1. low-cristobalite SiO<sub>2</sub>(101) (single-silanol coverage: 4.9 nm⁻²), band of the C-C stretch of CH bonded to two C and Hf (mixed with the bend of CH bonded to two C and Hf; the 2nd highest in wavenumber of 3 such; 6 modes per cell) at the reacting site after the step O-H* + Hf(MeCp)2Me(OMe) → O-Hf(MeCp)2Me* + MeOH, 1.6 nm² cell: rev-vdW-DF2 (remark: the product may have lower forms) avg. bond length (stretching bonds) 1.421 Å
2. one yttrium atom on an unsupported 1T-HfSe<sub>2</sub> monolayer with two selenium vacancies, one on each side, at the closest possible distance, at the transition state for passing through: r2SCAN+rVV10 perpendicular distance from the mid-plane of the sheet 0.80 Å, Bader charge of Y 1.67 e, minimum Y–Se distance 2.69 Å, minimum Y–Hf distance 3.29 Å, sheet distortion energy (E<sub>dist</sub>) 2.12 eV
3. zinc-blende GaAs [F-43m], Sc on Ga's site, charge 0, atom: Ga with 4 As at 2.44 to 2.46 Å, 4.0 Å from the defect: r²SCAN net Bader charge on Ga in the ground state 0.67 e, defect-induced change in the Bader charge on gallium 0.00 e
4. wurtzite GaN, complex of Al replacing Ga and Li replacing Ga, net spin 3 μB at charge +1 and 2 μB at charge 0: r²SCAN (remark: the same atoms are lower as another defect; the spin is unsure; one charge would lose its carrier to a band) mass-weighted displacement ΔQ between charge states +1 and 0 1.37 amu^½ Å, largest shift in atomic position between the relaxed +1 and 0 charge states 0.15 Å
5. reaction ScCp2Cl* → ScCpCl* + (Cp)* on Al/Sc-terminated Al3Sc(111) precovered with 5.4 C2H5 per nm², 2.03 nm² cell: r2SCAN+rVV10//rev-vdW-DF2 (remark: the same calculation in rev-vdW-DF2 missed its lab check on clean surfaces' barriers; the layer rearranges into a higher form than its reference, and a lower one may exist; it binds differently on the clean surface; DFT didn't follow the whole path; the clean surface's value is doubtful) coverage-induced shift of the transition-state energy from its clean-surface value, both relative to the gas phase 3.35 eV
6. zinc-blende GaSb [F-43m, no. 216], Nb replacing Ga, in the growth that favours it most, with chemical potentials relative to the elements of -0.71 eV for Nb and -0.26 eV for Ga: r2SCAN+rVV10 with HSE06 band edges (remark: an unsure finite-size correction; not checked against measurements) formation energy E<sub>f</sub> of the defect with charge +2 for a Fermi level at the top of the valence band 3.07 eV, formation energy E<sub>f</sub> of the defect with charge 0 for a Fermi level at the top of the valence band 2.56 eV, formation energy E<sub>f</sub> of the defect with charge -1 for a Fermi level at the top of the valence band 3.58 eV, formation energy E<sub>f</sub> of the defect with charge -2 for a Fermi level at the top of the valence band 4.72 eV, formation energy E<sub>f</sub> of the defect with charge -4 for a Fermi level at the top of the valence band 7.04 eV, formation energy with the Fermi level at midgap 2.56 eV
7. chlorine-passivated Si<sub>0.5</sub>Ge<sub>0.5</sub>(100)-2×1 surface with a single Cl bonded to every dimer atom, etch step (*Ge)2SiCl2 → the surface without it + SiCl2(g) (SiCl2 leaving; once the site has reacted with 1 HCl), at the Si that starts bonded to Cl at 2.05, Cl at 2.07, Ge at 2.40 and Ge at 2.41 Å, whose 2.41 Å bond breaks, whose 2.40 Å bond breaks, 1.22 nm² cell: RPBE//r2SCAN+rVV10 (remark: not checked against measurements; includes the strain of a crowded layer; one random arrangement of the alloy) reaction energy, products adsorbed (before desorption) 0.94 eV
8. non-crystalline In-Zn oxide of metal composition In:Zn = 1:1, O atom (bonded to 3 In and 1 Zn; 3.29 Å from the defect) at interstitial H (charge +1; as a hydroxyl; nearest metals Zn at 2.5 Å, Zn at 2.5 Å, In at 2.6 Å, Zn at 2.9 Å and Zn at 2.9 Å): HSE06 on r2SCAN geometries (remark: such values missed their lab check; a learned potential made the glass) ¹⁷O NMR quadrupolar coupling parameter C_Q 2.23 MHz